Simulation summary

At the rev-vdW-DF2 level, Ru(CH3C(O)CHC(CH2)O)(acac)* → Ru(acac)* + CH3C(O)CHC(CH2)O* on the Ru(0001) surface (acac: acetylacetonate) (remark: the barrier may be too low, as DFT didn't follow the whole path; DFT didn't follow the whole path; an earlier saddle may be higher) shows a Ru-O separation at the saddle point for the dissociating bond of 2.94 Å, a magnitude of the TS imaginary frequency with the slab atoms held fixed of 72 cm^-1, a net atomic Bader charges summed over the adsorbate in the transition state of -1.49 e and a zero-point energy contribution to the forward activation barrier of -0.07 eV.